First-principles data

compound  space group  theory  result
CoIrGe4  P4/mmm  r2SCAN  ω<sub>p</sub> 5.12 eV; RMS Fermi velocity 6.47 ×10⁵ m/s; product of resistivity and mean free path 12.9 ×10⁻¹⁶ Ω m²; minimum plasma energy ħω_p 4.64 eV; ω<sub>p</sub>,max 5.35 eV; resistivity–mean free path product along the best axis 11.8 ×10⁻¹⁶ Ω m²
Cu-Ag-Zn compound CuAgZn<sub>6</sub>  P4/mmm  r2SCAN  ω<sub>p</sub> 8.28 eV; RMS Fermi velocity 14.2 ×10⁵ m/s; product of resistivity and mean free path 10.6 ×10⁻¹⁶ Ω m²; minimum plasma energy ħω_p 8.14 eV; ω<sub>p</sub>,max 8.55 eV; resistivity–mean free path product along the best axis 10.1 ×10⁻¹⁶ Ω m²
Pd8SnP2  C2/m  r2SCAN  ω<sub>p</sub> 3.97 eV; RMS Fermi velocity 4.83 ×10⁵ m/s; product of resistivity and mean free path 16.1 ×10⁻¹⁶ Ω m²; minimum plasma energy ħω_p 3.49 eV; ω<sub>p</sub>,max 4.36 eV; resistivity–mean free path product along the best axis 14.1 ×10⁻¹⁶ Ω m²
lanthanum gallium nitride La<sub>6</sub>Ga<sub>2</sub>N  C2/m  r2SCAN  ω<sub>p</sub> 2.33 eV; RMS Fermi velocity 3.26 ×10⁵ m/s; product of resistivity and mean free path 32.7 ×10⁻¹⁶ Ω m²; minimum plasma energy ħω_p 2.14 eV; ω<sub>p</sub>,max 2.57 eV; resistivity–mean free path product along the best axis 27.7 ×10⁻¹⁶ Ω m²
Ti4Mn2In5  P2/m  r2SCAN  ω<sub>p</sub> 2.44 eV; RMS Fermi velocity 2.87 ×10⁵ m/s; product of resistivity and mean free path 25.5 ×10⁻¹⁶ Ω m²; minimum plasma energy ħω_p 1.05 eV; ω<sub>p</sub>,max 3.67 eV; resistivity–mean free path product along the best axis 11.7 ×10⁻¹⁶ Ω m²
Rh-Pt-Zn compound RhPt<sub>9</sub>Zn<sub>2</sub>  P4/mmm  r2SCAN  ω<sub>p</sub> 3.57 eV; RMS Fermi velocity 2.91 ×10⁵ m/s; product of resistivity and mean free path 12.4 ×10⁻¹⁶ Ω m²; minimum plasma energy ħω_p 2.57 eV; ω<sub>p</sub>,max 3.98 eV; resistivity–mean free path product along the best axis 10.2 ×10⁻¹⁶ Ω m²
CaMg3Cu  Cmmm  r2SCAN  ω<sub>p</sub> 5.25 eV; RMS Fermi velocity 7.32 ×10⁵ m/s; product of resistivity and mean free path 13.9 ×10⁻¹⁶ Ω m²; minimum plasma energy ħω_p 4.19 eV; ω<sub>p</sub>,max 5.87 eV; resistivity–mean free path product along the best axis 11.8 ×10⁻¹⁶ Ω m²
Sc-Mg-Pd-Al compound Sc<sub>2</sub>MgPd<sub>4</sub>Al  R-3m  r2SCAN  ω<sub>p</sub> 5.75 eV; RMS Fermi velocity 6.39 ×10⁵ m/s; product of resistivity and mean free path 9.84 ×10⁻¹⁶ Ω m²; minimum plasma energy ħω_p 5.74 eV; ω<sub>p</sub>,max 5.76 eV; resistivity–mean free path product along the best axis 9.79 ×10⁻¹⁶ Ω m²
Mg-Ag-Zn compound MgAg<sub>3</sub>Zn  C2/c  r2SCAN  ω<sub>p</sub> 7.86 eV; RMS Fermi velocity 12.4 ×10⁵ m/s; product of resistivity and mean free path 10.2 ×10⁻¹⁶ Ω m²; minimum plasma energy ħω_p 6.91 eV; ω<sub>p</sub>,max 8.59 eV; resistivity–mean free path product along the best axis 8.80 ×10⁻¹⁶ Ω m²
Ta-Nb-Pd compound TaNb<sub>6</sub>Pd  Pm-3  r2SCAN  ω<sub>p</sub> 3.37 eV; RMS Fermi velocity 2.24 ×10⁵ m/s; product of resistivity and mean free path 11.1 ×10⁻¹⁶ Ω m²
Ba-Au-In compound BaAu<sub>4</sub>In<sub>2</sub>  I4/mmm  r2SCAN  ω<sub>p</sub> 4.85 eV; RMS Fermi velocity 7.72 ×10⁵ m/s; product of resistivity and mean free path 17.2 ×10⁻¹⁶ Ω m²; minimum plasma energy ħω_p 4.61 eV; ω<sub>p</sub>,max 4.96 eV; resistivity–mean free path product along the best axis 15.9 ×10⁻¹⁶ Ω m²
terbium rhenium carbide Tb<sub>2</sub>ReC<sub>2</sub>  Pnma  r2SCAN  ω<sub>p</sub> 2.44 eV; RMS Fermi velocity 3.08 ×10⁵ m/s; product of resistivity and mean free path 28.7 ×10⁻¹⁶ Ω m²; minimum plasma energy ħω_p 2.16 eV; ω<sub>p</sub>,max 2.75 eV; resistivity–mean free path product along the best axis 22.3 ×10⁻¹⁶ Ω m²